DFT results

| Crystal | System | Method | Remark | Result |
|---|---|---|---|---|
| rutile germanium dioxide | migration of the Cl_O–v_O pair, path: the lowest for long-range travel, charge +1 | DFT (PBEsol) | not checked against measurements | lowest principal value of the elastic dipole difference, saddle point minus orientation-averaged ground state (positive = expansive) 15.7 eV; intermediate principal value of the saddle-point elastic dipole tensor relative to the orientation-averaged ground state (positive = expansive) 28.8 eV; largest principal value of the saddle-point elastic dipole tensor relative to the orientationally averaged ground-state dipole tensor (positive for lattice expansion) 31.2 eV |
| protolytic elimination of HCl from ZrCl₄ + CH₃SH to form Zr(CH₃S)Cl₃ in the gas phase | - | ωB97X-D3(BJ) | - | reacting Zr-Cl bond length in reactant 1 2.31 Å; Mayer bond order of the reacting Zr-Cl bond in the first reactant 1.12; atomic charge of Zr in the first reactant from Hirshfeld population analysis 0.63 e; R_H–S (reacting bond in reactant 2) 1.34 Å; Mayer bond order of the reacting H-S bond in the second reactant 0.98 |
| SiH₄ adsorbed on the Si-terminated (111) face of NiSi₂ after preadsorption of 1.7 PF₃ species per nm² | in-plane cell area 1.15 nm² | rev-vdW-DF2 | - | net Bader charge of the adsorbate -0.02 e; work function shift upon adsorption 0.02 eV; largest harmonic frequency of the adsorbed species 2176 cm⁻¹ |
| fluorinated monoclinic HfO2(-111), with 18.3 F per nm² | C atom (bonded to 2 C and 2 Co) of intact adsorbed dicobalt hexacarbonyl tert-butylacetylene, coverage 0.76 per nm² | r2SCAN ΔSCF on r2SCAN+rVV10 geometries | not checked against measurements; the surface is metastable, as it has a lower form; a bond of the surface opens | initial-state part of the C 1s shift (relative to C bonded to 2 C and 2 Co in gaseous CCTBA) 0.88 eV |